Simulation summary

compound & symmetry & method & ΔEf [eV/atom] \\
\hline
ordered Rb1.5K1.5AuO & P-4m2, No. 115 & SevenNet-0 (machine-learned potential) & -0.75 \\